Simulation summary

- one W atom on free-standing pristine monolayer InSe: rev-vdW-DF2 on r²SCAN+rVV10 geometries (remark: not checked against measurements) through-sheet diffusion barrier from the deepest site 2.61 eV
- thermal PtSi ALD on PtSi(011) (Si termination, b < a < c) with Pt(CH2CHCH2)2 as the precursor and Si2Cl6 followed by H2 as co-reactants, doses: 10 Pa for 2 s then 100 Pa for 10 s then 100 Pa for 10 s, with 5 s purges: a mean-field microkinetic model on rev-vdW-DF2 (worse than guessing on published processes) (remark: this model missed its lab check; growth from the precursor alone may be false; the model has no sink for the precursor's carbon, so any that stays limits growth; saturation is unsure, as dense layers rebuild the surface; self-limited growth, off the film's composition, with solid C favoured) net Pt growth per cycle at 300 °C 4.0 atoms/nm², net Si growth per cycle at 300 °C 0.00 atoms/nm²
- rutile-type TiO2–ZrO2 superlattice with (100) interfaces, 1 and 3 cation planes in turn, stress-free, space group P2, the ideal rutile cell's axes, single domain at 0 K and fixed strain: PBEsol (remark: the same calculation in r2SCAN+rVV10 missed its lab check; the cell is polar, so this may be a frozen ferroelectric's response; undoped rutile TiO2 comes out much too soft) smallest principal static dielectric constant εs,min 31.8, intermediate principal static dielectric constant 37.9, ε_static (largest eigenvalue) 42.2
- H2S-covered zinc-blende ZnS(110) (one molecule per topmost Zn, degree of dissociation into SH and H equal to 1/3), band of the wag of SH2 bonded to Zn (the lower in wavenumber of 2 such; 3 modes per cell), cell area 1.2 nm²: rev-vdW-DF2 (remark: not checked against measurements) IR intensity per cell with the field normal to the surface 7.6 km/mol
- reaction Ru(acac)(CO)* → Ru(CO)* + acac* on Al-terminated RuAl(100), acac: acetylacetonate: rev-vdW-DF2 transition-state Ru–C bond length for the bond being broken 3.29 Å, imaginary frequency of the transition state (magnitude, rigid slab) 28 cm-1, q_Bader(ads) at the TS -2.94 e, ΔZPE‡ (forward) -0.02 eV
- 3C-SiC (F-43m) containing 1.8×10²¹ cm⁻³ of substitutional Ga_Si (3.7% of the Si sublattice), non-SOC calculation, ordered array of neutral impurities, host at its undoped r2SCAN lattice constants: HSE06 on r²SCAN geometries (remark: this method missed its lab check) calculated hole-induced band gap change in the pristine host (jellium model, equal carrier density) -0.016 eV, hole optical effective mass (undoped host, same hole concentration, jellium background) 0.676 m_e, unscreened plasma energy of the undoped host at the same hole concentration with a jellium background 1.91 eV
- Mg/Ta co-substituted HfO2 (monoclinic, P21/c) with cation fractions of 6.25% and 12.5%, respectively, fully relaxed Hf26Ta4Mg2O64 supercell, one special quasi-random structure: PBEsol εr^S (static, mean) 19.0, lowest principal static κ at fixed strain 15.7, median principal value of the static relative permittivity tensor, constant strain 19.6, largest principal static dielectric constant at fixed strain 21.8
- F adatom on freestanding monolayer 1T-HfSe2: dielectric-dependent range-separated hybrid r²SCAN stable charge state at midgap Fermi level -1 e, maximum stable charge state 0.00 e, most negative thermodynamically stable charge -1 e
- amorphous SiO2 with 4.1 Si-CH3 groups/nm², C atom (in a molecule with no bond to the surface; bonded to H and 2 C; one of 5 alike) of intact adsorbed aniline, at a coverage of 0.69/nm²: HSE06 ΔSCF on r²SCAN+rVV10 geometries (remark: not checked against measurements; one small patch, and a learned potential made the glass) core-level C 1s binding-energy shift (relative to C bonded to H and 2 C in gaseous aniline, 1.39 and 1.40 Å from its heavy neighbours) -1.17 eV
- monoclinic hafnium(IV) oxide, P on the O site, charge +2, spin 1/2, on the O site with 3 Hf at a mean 2.08 Å, about C1 symmetry, nucleus: O with 1 P at 1.69 Å and 3 Hf at 2.20 to 2.26 Å, 1.69 Å from the atom with the most spin: DD-PBE0 on HSE06 geometries (remark: this charge is never the stable one) isotropic hyperfine interaction with the oxygen-17 nucleus -15.2 MHz, b(¹⁷O) in A∥ = a + 2b -11.2 MHz, nuclear quadrupole coupling constant of ¹⁷O -4.77 MHz, net spin within the atom's Voronoi cell 0.065 electrons
- the gas-phase dissociative ionization e⁻ + GaMe2(NH2) → GaMe(NH2)⁺ + CH3 + 2 e⁻: CCSD(T)//ωB97X-D3(BJ) (remark: not checked against measurements) thermodynamic threshold energy at 0 K 9.62 eV
- m-ZrO2 (space group P21/c) with substitutional Al at 6.25% and Gd at 6.25% of cation sites plus charge-compensating vacancies at 3.12% of O sites, fully relaxed Zr28Al2Gd2O62 supercell, one special quasi-random structure: r2SCAN (remark: not checked against measurements; a more distorted form of the stress-free polar phase is lower) relative energy (polar Pca2_1 phase = 0) -46.7 meV per formula unit